First-principles data

Crystal	Case	Theory	Remark	Result
low quartz (SiO2)	defect pair of Si-site Zr and a vacant Si site (Zr_Si–Va_Si), net magnetization 1 μB (q = +1), 0 μB (q = 0)	r2SCAN + one-dimensional multiphonon theory with HSE06 coupling	from an extrapolated curve; such values missed their lab check badly, and real capture can be far faster	hole trapping cross-section at 300 K, direct multiphonon mechanism, trap charge 0 before capture 4.3e-17 cm²
bare Al(111)	ordered monolayer of the sulfonic acid C8H18O3S (R-SO3H → RSO3* + ½ H2, R = octyl), 3.63 molecules per nm², 1 per cell	rev-vdW-DF2	this kind of calculation missed its lab check; such changes were mostly too negative; a thicker slab binds a little more weakly	overlayer-induced change in work function ΔW -0.84 eV